First-principles data

Calculations on Zn substituting for Mg in Mg2Pt9Ag (P4/mmm) (1 in 4) with r2SCAN+SOC yield a density of states within about 0.4 eV of the Fermi level of 0.755 states/eV per atom.
With DFT (r2SCAN), we obtain for the (1 0 1) facet of tetragonal Al2Ca3O6 (I4/mmm, No. 139) (7.2 Å thick) an electron affinity of 1.80 eV.
Calculations on rhombohedral Co2VSi3 (R3m, No. 160) with v2-sregTM yield a density of states within about 0.4 eV of the Fermi level of 0.487 states/eV per atom.
With DFT (PBEsol), we obtain for the (11-20) surface of FeCo2Ni2 (R3m) (3.7 Å film) (remark: doubtful) a spin polarisation near the Fermi level of -75.78 %.
Calculations on Li2IrBr4Cl2 (P-1) with rev-vdW-DF2 yield a volume of 23.0 Å³ per atom.
With hybrid DFT (HSE06), we obtain for a neutral Ir vacancy defect in rhombohedral Ni3IrY2 (R-3m, No. 166) (24-atom simulation cell) a density of states within about 0.4 eV of the Fermi level of 0.538 states/eV per atom.
With hybrid DFT (HSE06), we obtain for the (1 1 0) facet of tetragonal Nb4N5 (I4/m, No. 87) (19.3 Å thick) a theoretical band gap of 0.00 eV.
Calculations on a neutral Th vacancy defect in hexagonal ThSi2 (P6/mmm, No. 191) (24-atom cell, Si-rich growth conditions) with hybrid DFT (HSE06) (remark: doubtful: it includes the strain energy of another functional's geometry) yield a formation energy of 2.41 eV.
Calculations on the (1 0 0) facet of tetragonal ZnPt2TiLa (I-4m2, No. 119) (8.1 Å thick) with MACE-MPA-0 (machine-learned potential) yield a surface energy of 1.22 J/m².
With DFT (LDA), we obtain for tetragonal SnIr2LaSb (P4/nmm, No. 129) a density of states within about 0.2 eV of the Fermi level of 0.646 states/eV per atom.
Calculations on tetragonal Al3Sc5 (I4/mmm, No. 139) with DFT (LDA) (remark: doubtful: it includes the strain energy of another functional's geometry) yield a formation energy of -0.37 eV per atom.
Calculations on the (100) surface of Y2Cr2CSi2 (C2/m) (4.3 Å film) with PBEsol+DMFT yield a largest lasting moment of a d shell in the paramagnet of 3.931 μB and a largest instantaneous moment of a d shell of 4.080 μB.